Computed values

Mo3ReS5Se3 (Pm), -1% uniaxial strain along [010] by PBE+D3(BJ) → electronic DOS in a window of about ±0.4 eV centered on the Fermi energy 0.251 states/eV per atom, strain energy per atom 0.924 meV/atom, uniaxial stress (tension positive) -1.541 GPa
monoclinic ordered Hf0.25Zr0.25Ti0.5Si2 (Cm), at 2 GPa by GGA-PBE → electronic DOS in a window of about ±0.4 eV centered on the Fermi energy 0.275 states/eV per atom
monoclinic Zr3WGe3Si5 (P2) by revTPSS → electronic DOS in a window of about ±0.4 eV centered on the Fermi energy 0.283 states/eV per atom
monoclinic ordered Ta0.5Nb0.5WS4 (Pm) by GGA-PBEsol → electronic DOS in a window of about ±0.4 eV centered on the Fermi energy 0.487 states/eV per atom
orthorhombic ordered HgS0.125Te0.875 (Pmmm) by GGA-PBEsol → electronic DOS in a window of about ±0.4 eV centered on the Fermi energy 0.476 states/eV per atom
hexagonal ordered W0.375Mo0.625N (P-6m2) by r²SCAN → electronic DOS in a window of about ±0.4 eV centered on the Fermi energy 0.363 states/eV per atom
monoclinic Li3Co2NiO6 (C2/m), +0.8% biaxial strain in the (001) plane by DFT-LDA → electronic DOS in a window of about ±0.4 eV centered on the Fermi energy 0.465 states/eV per atom, spin polarisation near the Fermi level 34.39 %, maximum site-projected spin moment 0.821 Bohr magnetons
trigonal ordered Na0.5Li0.5Fe2O3 (P-3m1) by GGA-PBE → electronic DOS in a window of about ±0.4 eV centered on the Fermi energy 0.589 states/eV per atom, spin polarisation near the Fermi level -60.84 %, maximum site-projected spin moment 3.834 Bohr magnetons